bare (100) face of TiN, RuO4 adsorbed on a full inhibitor layer of ethanol (bound by EtOH → C2H5O* + ½ H2; 6.7 per nm²), 1.78 nm² supercell by optB88-vdW//r2SCAN+rVV10 (remark: not checked against measurements; its electronic state is in doubt; the adsorbed precursor is ionized, so this holds only at about one per cell) → molecular adsorption energy (negative if bound) -1.10 eV
anatase TiO2 with 7 Ti replaced by Sn in a supercell of 8 formula units, one quasi-random supercell, fully relaxed lattice, P-42m symmetry, parent anatase axes a ≤ b, monodomain response at 0 K and fixed strain by r2SCAN+rVV10 with PBEsol's Born charges and ε∞ (remark: this method missed its lab check) → dielectric constant along b between fields of ±1 MV/cm 12.1, induced polarisation along the b axis at 1 MV/cm 0.98 μC/cm2, stored energy density U under an electric field of 1 MV/cm along b 0.49 J/cm³
clean Si(100)-p(2×2) surface with asymmetric dimers, surface Si atom (bonded to 2 Si, and to P of the adsorbate; 0.4 Å below the adsorbate-free surface's top heavy atom) beside reacted PCl3 (split into P (on Si) and 3 × Cl (on Si)), adsorbed at a surface density of 0.85 × 10¹⁴ per cm² by PBEsol ΔSCF on r2SCAN+rVV10 geometries (remark: its lab check passed, but had no case like this; other products may be lower) → Si 2p3/2 core-electron binding energy (CEBE) from the adsorbate-free substrate's vacuum level on a scale anchored to one measured line 104.52 eV, ΔBE(Si 2p3/2) vs. the substrate peak 0.18 eV
wurtzite Al0.75Sc0.25N with Si on 6.25% of the cation sites and compensating vacancies on 2.08% of the cation sites, (0001) film at 0% biaxial strain, one quasi-random Al32Sc12Si3N48 cell, single domain by PBEsol (remark: not checked against measurements) → elastic modulus C11 304 GPa, elastic modulus C12 141 GPa, elastic modulus C13 117 GPa, elastic modulus C33 216 GPa, elastic modulus C44 93 GPa
bare (110) face of tungsten, isopropoxodimethylaluminium adsorbed on a full inhibitor layer of bis(dimethylamino)dimethylsilane (bound by SiMe2(NMe2)2 → SiC4H12N* + C2H6N*; 1.3 per nm²), 1.48 nm² surface unit cell, gas-phase pressure of 10 Pa by transition-state theory on r2SCAN+rVV10 (remark: not checked against measurements; with estimated vibrations) → log10 of the equilibrium fractional coverage by the intact molecule at 250 °C, ignoring reactions -8.2
gas-phase negative ion formation via e⁻ + SiClBrI2 → SiClI2 + Br⁻ by B2GP-PLYP-D3(BJ)//ωB97X-D3(BJ) (remark: not checked against measurements) → thermochemical onset at 0 K 0.40 eV
amorphous SiO2 with 4.1 OH/nm², bis(ethylcyclopentadienyl)ruthenium adsorbed on a full inhibitor layer of butyltrihydroxysilane (bound by Si(nBu)(OH)3 + H* → SiC4H11O2* + H2O; 2.8 per nm²), 1.45 nm² supercell by transition-state theory on optB88-vdW//r2SCAN+rVV10 (remark: not checked against measurements; one patch of a glass that a learned potential made; the slab has a lower form; with estimated vibrations) → Arrhenius activation energy Ea,des for desorption of the intact molecule, T = 250 °C 1.10 eV, common logarithm of k_des in s⁻¹ for the molecularly adsorbed species leaving intact at 150 °C 5.1, common logarithm of k_des in s⁻¹ for the molecularly adsorbed species leaving intact at 250 °C 7.6, common logarithm of k_des in s⁻¹ for the molecularly adsorbed species leaving intact at 350 °C 9.3
homogeneous gas-phase protolytic reaction between MoOF4 and N2H4 producing MoO(NH2NH)F3 and HF by transition-state theory with Eckart tunneling on ωB97M-V//ωB97X-D3(BJ) (remark: this method missed its lab check on rates) → high-pressure-limit log₁₀(reaction efficiency per collision) at 100 °C -5.5, high-pressure-limit log₁₀(reaction efficiency per collision) at 200 °C -5.5, high-pressure-limit log₁₀(reaction efficiency per collision) at 300 °C -5.5, high-pressure-limit log₁₀(reaction efficiency per collision) at 400 °C -5.4
NH2/H-terminated AlN(10-10) (one NH2 on each surface Al, one H on each surface N), band of the wag of NH2 bonded to Al and Mo (mixed with the twist of NH2 bonded to Al and Mo; one mode per cell) at the reacting site after the step N-H* + MoO2Cl2 → N-MoO2Cl* + HCl, cell area 0.9 nm² by r2SCAN+rVV10 (remark: the product may have lower forms) → wave number (harmonic) 938 1/cm, harmonic wavenumber after deuteration (H → D) 736 1/cm
amorphous InGaZnO4 (cooled at 3 K/ps), O atom (neighbours Ga at 1.81 Å (which has 3 O), In at 2.15 Å (6 O), In at 2.23 Å (5 O); 2.15 Å from the defect) at an O vacancy (charge +1; the missing O was bonded to 2 In, 1 Ga and 1 Zn; nearest metals Ga at 1.5 Å, Zn at 2.0 Å, In at 2.1 Å, In at 2.6 Å and Zn at 3.3 Å) by HSE06 on r2SCAN geometries (remark: a learned potential made the glass; this form is never the stable one in HSE06) → spin-up minus spin-down s-electron count in the atomic PAW sphere 0.007 electrons, spin-up minus spin-down p occupancy of the atom's PAW sphere 0.111 electrons
reaction [In(H2O)6]³⁺ + CH5N ⇌ [In(CH5N)(H2O)5]³⁺ + H2O in aqueous solution, ligand, in any protonation state: methylamine by ωB97M-V/SMD//B3LYP-D4 with 12 explicit outer waters (remark: this method missed its lab check; the method's mean absolute error on like measurements is 1.8 log units) → log stability constant (log₁₀ K) at 25 °C 5.4, ΔG° of reaction at 25 °C -30.8 kJ mol⁻¹
nitrogen–titanium neutral-atom pair in isolation, lowest state found, referenced to the free atoms by scalar-relativistic PBE0 (remark: not checked against measurements) → potential energy of interaction with the atoms 1.4 Å apart -4.201 eV
a-InGaO (In:Ga = 1:1), Ga atom (bonded to 6 O at 1.93 to 2.08 Å), melt-quench model no. 1, without defects by LAK on r2SCAN geometries (remark: such values missed their lab check; a learned potential made the glass) → C_Q (e²qQ/h) of ⁷¹Ga -14.2 MHz
cyclo-CH2CHCHCHCH2CHCHCH adsorbed on Rh(111) by rev-vdW-DF2 → shortest adsorbate-to-substrate C–Rh bond distance 2.13 Å, maximum C–C bond distance in the adsorbate 1.52 Å
a-Si3N4 slab terminated by NH2 (4.3 nm⁻²) and NH (4.3 nm⁻²), reaction N-H* + Ru(EtCp)2 → N-Ru(EtCp)* + EtCpH (Ru(EtCp)2 = bis(ethylcyclopentadienyl)ruthenium) at a full inhibitor layer of butanal (bound by butanal → C4H8O*; 0.9 per nm²), 1.16 nm² surface unit cell, gas-phase pressure of 10 Pa by transition-state theory on ωB97M-V//r2SCAN+rVV10 (remark: not checked against measurements; its edge-sharing tetrahedra may be unusually reactive; one patch of a glass that a learned potential made; the slab has a lower form; with estimated vibrations) → activation energy for reaction out of the adsorbed state from the Arrhenius equation at 250 °C 2.90 eV, log k (base 10, k in s⁻¹) for the surface reaction from the adsorbed state at 250 °C -15.0, log kb (base 10, backward reaction, s⁻¹) at 250 °C 4.5, Arrhenius-form activation energy for release of the gaseous product from the surface at 250 °C 0.88 eV, 250 °C desorption rate constant of the gaseous product, as log10(k/s⁻¹) 9.9, log10 of the reactive sticking probability at 250 °C -22.7
gaseous TiF(OH), name: fluoro(hydroxo)titanium by ωB97X-D3(BJ) → ω_harm (mode 1 of 6, numbered by increasing wavenumber) 88 1/cm, ω_harm (mode 2 of 6, numbered by increasing wavenumber) 409 1/cm, ω_harm (mode 3 of 6, numbered by increasing wavenumber) 436 1/cm, ω_harm (mode 4 of 6, numbered by increasing wavenumber) 625 1/cm, ω_harm (mode 5 of 6, numbered by increasing wavenumber) 765 1/cm, ω_harm (mode 6 of 6, numbered by increasing wavenumber) 3997 1/cm
Al(CH3)2Cl/Al(111) (clean surface), intact molecule, surface coverage 0.91 nm^-2 by r2SCAN+rVV10 → surface distortion energy 0.07 eV, distortion energy of the adsorbate, E_dist,ads 0.78 eV, interaction energy between the deformed adsorbate and the deformed surface -1.75 eV, change in nonlocal dispersion energy on adsorption -0.32 eV
the gas-phase reaction GeH3(nPr) → GeH4 + propene by r2SCAN-D4//PBE0-D3(BJ) (remark: not checked against measurements) → enthalpy change of the reaction at 298 K 100.4 kJ mol⁻¹
a 3-atom Pd cluster on bare GaN(10-10), lowest form found, unreacted with the surface by r2SCAN+rVV10 (remark: this method missed its lab check) → average adatom–adatom binding energy per atom of the cluster, isolated-adatom reference (positive = attractive) 0.34 eV, reaction energy for cluster(N) → cluster(N−1) + isolated adatom, all adsorbed 0.64 eV, binding energy per atom relative to free atoms (positive = bound) 3.29 eV
otherwise H-covered Ge(110), reaction SiH3CH3(g) → SiH3* + CH3* (dissociative adsorption) at two bonded surface atoms (bare Ge and bare Ge), 1.36 nm² cell by HSE06-D3(BJ)//r2SCAN+rVV10 with a CCSD(T) cluster correction (remark: not checked against measurements) → adsorption energy prior to reaction, negative for binding -0.44 eV, reaction energy ΔE, separated reactants → product -1.68 eV
dissociation of adsorbed CH3NH into CH3N* and H* on Si-terminated TaSi2(10-12) by harmonic transition-state theory on RPBE//rev-vdW-DF2 → log10 of the forward rate coefficient in s⁻¹ at 200 °C 2.4, log10 of the forward rate coefficient in s⁻¹ at 300 °C 4.4, log10 of the forward rate coefficient in s⁻¹ at 400 °C 5.8, log10 of the backward rate constant in site⁻¹ s⁻¹ at 300 °C and unit coverages 3.5
adsorbate-free Si0.5Ge0.5(100) with p(2×2) dimer buckling, SiH2Cl2 adsorbed, 1.22 nm² supercell by transition-state theory on rev-vdW-DF2//r2SCAN+rVV10 (remark: not checked against measurements; a lower, reacted state exists; one random arrangement of the alloy) → Arrhenius activation energy Ea,des for desorption of the intact molecule, T = 250 °C 0.31 eV, common logarithm of k_des in s⁻¹ for the molecularly adsorbed species leaving intact at 150 °C 12.0, common logarithm of k_des in s⁻¹ for the molecularly adsorbed species leaving intact at 250 °C 12.7
gaseous C5F12⁺, doublet, cation of: perfluoropentane by ωB97X-D3(BJ) → ZPE 1.753 eV
reaction Mo(CH3NCH2)(N(CH3)2)* → Mo(N(CH3)2)* + CH3NCH2* on Mo/N-terminated β-Mo2N(001) by harmonic transition-state theory on optB88-vdW//rev-vdW-DF2 (remark: the same calculation in rev-vdW-DF2 missed its lab check on barriers; the saddle has no imaginary mode on a rigid slab) → log10 of the forward rate coefficient in s⁻¹ at 200 °C -0.3, log10 of the forward rate coefficient in s⁻¹ at 300 °C 2.1, log10 of the forward rate coefficient in s⁻¹ at 400 °C 3.8, log10 of the backward rate constant in site⁻¹ s⁻¹ at 300 °C and unit coverages 7.0